## Ni2MnIn [#225]
DFT (PBE) results
length of lattice vector a: 6.062 angstrom
observed: a = 6.069 Å (L21, 298 K)

## ordered CuS0.5Se0.5 [#156]
DFT (PBEsol) results
length of lattice vector a: 3.792 angstrom
length of lattice vector c: 16.87 angstrom
mass per unit volume: 5.647 g/cm³
average nearest-neighbour interatomic distance: 2.281 angstrom
mean interatomic distance between sulfur and its 4 nearest neighbouring atoms: 2.251 angstrom

## Ba2Ca5 [#12]
DFT (PBEsol) results
length of lattice vector a: 13.22 angstrom
lattice parameter b: 3.980 angstrom
length of lattice vector c: 12.08 angstrom
mass per unit volume: 2.495 g/cm³
average nearest-neighbour interatomic distance: 3.863 angstrom
β (conventional cell): 95.97 deg

## Pd4Au3Ag2In3 [#44], substitutional Hg on the In site (Hg_In) (next to 3 Ag, 4 Au and 5 Pd), x_Hg = 16.7%
r2SCAN meta-GGA results
length of lattice vector a: 4.130 angstrom
lattice parameter b: 12.48 angstrom
length of lattice vector c: 8.003 angstrom
average bond length at the dopant site (12 nearest neighbors): 2.911 angstrom
relative change in mean atomic volume: 0.025 %

## NiAl2 [I4/mmm]
DFT (PBEsol) results
length of lattice vector a: 3.124 angstrom
length of lattice vector c: 8.070 angstrom

## ScGa2AlN4 [#111], substitutional C on the N site (C_N), x_C = 25%
DFT (PBEsol) results
length of lattice vector a: 4.623 angstrom
length of lattice vector c: 4.565 angstrom
average bond length at the dopant site (4 nearest neighbors): 2.032 angstrom
relative change in mean atomic volume: 2.915 %

## delafossite silver indium oxide, substitutional Zn on the Ag site (Zn_Ag), substituted fraction x = 1/7
DFT (PBEsol) results
length of lattice vector a: 3.291 angstrom
length of lattice vector c: 18.71 angstrom
average bond length at the dopant site (2 nearest neighbors): 1.846 angstrom
relative change in mean atomic volume: 0.368 %

## V4Zn5 [#139]
DFT (PBEsol) results
length of lattice vector a: 8.707 angstrom
length of lattice vector c: 3.159 angstrom
observed: a = 8.91, c = 3.22 Å

## ZrN [I4/mmm], C substituting for N, under -0.75% of biaxial strain in the (001) plane, 25% C
DFT (PBE) results
length of lattice vector a: 3.224 angstrom
length of lattice vector c: 4.657 angstrom
average bond length at the dopant site (6 nearest neighbors): 2.282 angstrom
relative change in mean atomic volume: 1.069 %

## Ga5AlP2As4 [#6]
DFT (PBEsol) results
length of lattice vector a: 6.847 angstrom
lattice parameter b: 3.954 angstrom
length of lattice vector c: 9.678 angstrom
β (conventional cell): 90.01 deg

## CdHg2Te3 [#5]
DFT (PBE) results
length of lattice vector a: 7.903 angstrom
lattice parameter b: 4.936 angstrom
length of lattice vector c: 10.56 angstrom
β (conventional cell): 94.74 deg

## ordered Sn0.25Si0.75C [#156]
DFT (PBEsol) results
length of lattice vector a: 3.199 angstrom
length of lattice vector c: 10.54 angstrom

## ordered SnS1.5Se0.5 [#12]
r²SCAN+D3(BJ) results
length of lattice vector a: 13.75 angstrom
lattice parameter b: 3.703 angstrom
length of lattice vector c: 12.81 angstrom
mass per unit volume: 4.770 g/cm³
average nearest-neighbour interatomic distance: 2.581 angstrom
β (conventional cell): 118.2 deg

## TaNb5Sb6 [#8], substitutional Si on the Sb site (Si_Sb) (site 1 of 6), x_Si = 5.56%
r2SCAN meta-GGA results
length of lattice vector a: 12.79 angstrom
lattice parameter b: 3.691 angstrom
length of lattice vector c: 11.16 angstrom
average bond length at the dopant site (6 nearest neighbors): 2.659 angstrom
relative change in mean atomic volume: -1.121 %

## Sc2InN3 [#12]
DFT (PBEsol) results
length of lattice vector a: 13.98 angstrom
lattice parameter b: 3.214 angstrom
length of lattice vector c: 6.377 angstrom
mass per unit volume: 5.886 g/cm³
average nearest-neighbour interatomic distance: 2.228 angstrom
β (conventional cell): 103.7 deg

## ferroelectric lithium metatantalate
DFT (PBE) results
length of lattice vector a: 5.191 angstrom
length of lattice vector c: 13.91 angstrom
mass per unit volume: 7.238 g/cm³
average nearest-neighbour interatomic distance: 1.956 angstrom
mean interatomic distance between lithium and its 6 nearest neighbouring atoms: 2.187 angstrom
observed: a = 5.154, c = 13.784 Å (298 K, melt Ta/Li ratio 1.000), density = 7.45 g/cm³ (3m, single crystal)